Compound, Symmetry, System, Theory, Remark, Result
TaAlSi, -, "(0001) film, about 11 Å thick, with In for the outermost Al", HSE06, -, work function φ 4.16 eV
Al1 Ca1 Ni1, -, "thin (010)-oriented layer, thickness: approx. 8 Å, indexing: ordered cell, substitution: Pd for outermost Ni", r²SCAN, -, electronic DOS in a window of about ±0.2 eV centered on the Fermi energy 0.378 states/eV per atom
In2PSb, Cm, "(010) surface, 6.6 Å film", r²SCAN, -, E_vac − E_CBM 4.43 eV
L12 Ag3In, -, "Bi-for-In substitution, 1 out of 8", r²SCAN, doubtful, electronic DOS in a window of about ±0.4 eV centered on the Fermi energy 0.316 states/eV per atom
LaCu2Bi2S2O4, C2/m, "Cl substituting for S, 1 in 8", r2SCAN+D3(BJ)-ATM, -, substitution energy -1.10 eV
CsGeO6I, P312, "neutral H interstitial, 27-atom cell, from the pure elements", r2SCAN+D3(BJ)-ATM, -, energy of formation 0.01 eV
Ga1 Ge1 Mn4, Cmcm, -, LDA, -, calculated band-gap energy 0.00 eV
Cu4 Mg1 Ti1, F-43m, -, HSE06, -, electronic DOS in a window of about ±0.4 eV centered on the Fermi energy 0.457 states/eV per atom
Br1 Ca4 I1 N2, R-3m, "Te-for-Br substitution, 1 out of 4", r2SCAN+D3(BJ)-ATM, "doubtful: the moment doesn't fit the electron count, so bands are partly filled on this k-mesh", cell spin magnetic moment 0.778 μ_B; maximum atom-resolved spin moment 0.174 μ_B
RbGeF2Cl, P21/m, "(010) surface, 15.0 Å film", HSE06, -, E_vac − E_CBM 1.90 eV
Ir3 Rh1 Sn2, Pmn21, -, PBEsol, -, mean atomic volume 15.7 A^3/atom
Hf2 Ni4 Si4 Zr1, C2/m, "neutral Si vacancy (6-fold site), calculated in a cell of 33 atoms", r²SCAN, doubtful: a label or description may not fit the structure that was computed, electronic DOS in a window of about ±0.4 eV centered on the Fermi energy 0.419 states/eV per atom